Calculated properties

* Mn2TcO6 (No. 162): hybrid DFT (HSE06) theoretical bandgap 2.15 eV
* SiO2 (No. 205): r²SCAN0 theoretical bandgap 8.68 eV; vs expt.: SiO2 (phase not stated): band gap = 9.0 eV (indirect)
* Rb2Ti2C9S4 (No. 164): DFT (r2SCAN) theoretical bandgap 0.00 eV
* Mn3Te2Cl4 (No. 58): HSE06+D3 theoretical bandgap 1.78 eV
* Au3IrOF4 (No. 1): r²SCAN+rVV10 theoretical bandgap 0.00 eV
* Ti4MoOs3 (Im-3m): DFT (r2SCAN) theoretical bandgap 0.00 eV
* half-Heusler MnPtSn: DFT (r2SCAN) theoretical bandgap 0.00 eV
* BaSi2As2 (No. 105): DFT (r2SCAN) theoretical bandgap 0.56 eV